Ca1 Cd2 Pd1 [Cmcm]
functional: r2SCAN, for the best-conducting or the mean polarisation
energy ħω_pl of the lowest plasma resonance (highest-conductivity or mean polarisation): 8.00 eV

S4 Sr1 Ta2 [Imm2]
functional: PBEsol, quasi-harmonic to first order
αL (directional mean, 300 K, PBEsol): 7.2 ×10⁻⁶ K⁻¹
average linear thermal expansion coefficient from 300 to 1000 K calculated with PBEsol: 7.8 ×10⁻⁶ K⁻¹
Grüneisen γ (PBEsol, 300 K): 1.02

Mg1 O2 Zn1 [P-6m2]
functional: r2SCAN
conduction-band effective mass: 0.28 m_0

2H-TaS2 [P63/mmc]
functional: r2SCAN
rms electron velocity at the Fermi level: 3.06 10⁵ m/s
r2SCAN mean in-plane plasma frequency ωp,∥: 3.66 eV

SrTiSiO5 [C2/c]
functional: r2SCAN
rigidity modulus: 61 GPa
Young's modulus: 159 GPa

Al1 Ga1 In2 P4 [I-42m]
functional: r2SCAN's bands and phonons, by Fröhlich's formula
dimensionless Fröhlich carrier–phonon coupling (greater of αe and αh, r²SCAN phonons): 0.30

Ba1 Hf2 Pb1 S6 [Pmn21]
functional: HSE06
calculated Eg^dir: 2.02 eV
calculated band gap in the presence of spin-orbit coupling: 1.81 eV

Cd3ZnGe4O12 [R3]
functional: r2SCAN
formation energy per atom: -1.66 eV per atom

Ge3Si2O(PO4)6 [P-31c]
functional: HSE06
calculated bandgap: 6.61 eV

KGeCl2F [P21/m]
functional: r2SCAN+rVV10
D_calc: 2.49 g/cm³
decomposition energy ΔEd (compound minus competing phases): 66 meV atom⁻¹
crystal binding energy relative to isolated atoms: 3.58 eV per atom

F2 S1 Sc2 [P-3m1], wavelength: 633, thickness: 10
functional: PBEsol
CIE b*: 7
chroma C*: 7
fraction of incident solar radiation absorbed by a flat surface: 41 %
daylight transmission through a film of thickness 10 nm: 47 %
bandwidth of hyperbolic dispersion: 0.97 eV

Fe1 Ge1 V1 [F-43m]
functional: r2SCAN
volume per atom: 14.7 A^3/atom